Simulation summary

| Crystal | Symmetry | System | Method | Remark | Result |
|---|---|---|---|---|---|
| Ba$_{5}$Ag (110) surface | No. 123 | 8.8 Å thick | r²SCAN | - | surface energy 0.34 J/m² |
| YRh2B2C | I4/mmm | (100) surface, 5.6 Å film | r2SCAN+SOC | - | work function 4.25 eV |
| LaPd$_{7}$ | No. 225 | Zr$_\text{La}$, 1/4 substitution | r²SCAN | - | density of states within about 0.4 eV of the Fermi level 0.969 states/eV per atom |
| Cu$_{2}$GeS$_{2}$Se | No. 44 | Mg$_\text{Cu}$, 1/10 substitution | GGA-PBEsol | - | substitution energy -1.29 eV |
| GaSiSn$_{2}$Bi$_{2}$ | No. 6 | - | r²SCAN | - | bulk modulus 27 GPa |
| AgCu$_{7}$ | No. 10 | - | LDA | - | density of states within about 0.4 eV of the Fermi level 0.275 states/eV per atom |
| PbSn2SSe2 | Fmmm | - | GGA-PBEsol | - | lattice constant a 5.934 Å; lattice constant b 5.935 Å; lattice constant c 17.82 Å; density 6.716 g/cm³; mean distance to the nearest neighbour 2.938 Å; mean distance from S to its 6 nearest neighbours 2.947 Å |
| Hf2PdZnGe2 (hafnium palladium zinc germanide) | No. 26 | Al on the Zn site (Al(Zn)), 1 in 4 | SOGGA | - | density of states within about 0.4 eV of the Fermi level 0.509 states/eV per atom |
| Cs$_{4}$AuBr$_{3}$ | No. 65 | Au$_\text{Br}^{0}$ (site 2 of 2), 32 atoms per supercell, pure elements as reference | r2SCAN+D3(BJ)-ATM | - | defect formation energy 3.81 eV |
| zirconium tritelluride (ZrTe$_{3}$) | - | Zr$_\text{Te}^{0}$ (next to 4 Zr) in a sheet, calculated in a cell of 32 atoms | LDA | doubtful | work function 5.18 eV |
| HfZr$_{2}$Ga$_{2}$ | No. 127 | - | SevenNet-l3i5 (machine-learned potential) | - | bulk modulus 123 GPa |
| TiCo$_{3}$Ni$_{5}$ | No. 44 | - | EAM (force field) | - | transverse speed of sound in a polycrystal 2.870 km/s; elastic Debye temperature 422.9 K |
| W$_{2}$V$_{2}$S$_{7}$Se | No. 156 | v$_\text{V}^{0}$ (next to 6 S), calculated in a cell of 36 atoms | r2SCAN+D3(BJ) | doubtful | spin polarisation near the Fermi level -5.36 %; net spin moment of the cell 3.556 μB |
| aluminum niobate (AlNbO$_{4}$) | No. 13 | (001) surface plane, 4.9 Å thick | r²SCAN | - | surface energy 1.35 J/m² |
| Sb$_{2}$Ga$_{2}$STe$_{3}$Se$_{2}$ | No. 8 | - | r2SCAN+D3(BJ) | - | mean distance from Se to its 2 nearest neighbours 2.633 Å; mean distance from Te to its 2 nearest neighbours 2.811 Å |
| LaAuGe (11$\bar{2}$0) surface | No. 187 | 11.0 Å thick | r²SCAN | - | density of states within about 0.2 eV of the Fermi level 0.544 states/eV per atom |